Fe3AlSi2 (P4/mmm) by DFT-LDA -> density of states within about 0.4 eV of the Fermi level 0.635 states/eV per atom
MnTa5 (No. 65) by DFT (PBEsol) -> density of states within about 0.4 eV of the Fermi level 0.996 states/eV per atom
Co2TaTi (No. 123), superlattice, 1/1 stacking by DFT (r2SCAN) -> density of states within about 0.4 eV of the Fermi level 0.661 states/eV per atom, spin polarisation near the Fermi level 71.66 %, largest spin moment on one atom 1.561 μB
Ag3Au3In2Sb2 (No. 25), superlattice, 1/1 stacking by DFT (r2SCAN) -> density of states within about 0.4 eV of the Fermi level 0.352 states/eV per atom
Ir4CoPtNi2 (P-4m2), 1 + 1 superlattice by DFT (r2SCAN) -> density of states within about 0.4 eV of the Fermi level 1.175 states/eV per atom
Cu2InSn (No. 187), superlattice, 3/3 stacking by optPBE-vdW -> density of states within about 0.4 eV of the Fermi level 0.373 states/eV per atom
Sc2Hf4AsP (C2/m), 2 + 2 superlattice by MS0 -> density of states within about 0.4 eV of the Fermi level 0.765 states/eV per atom
ZrSnS2TeSe (Pm), 2 + 2 superlattice by HSE06+D3(BJ) -> density of states within about 0.4 eV of the Fermi level 0.135 states/eV per atom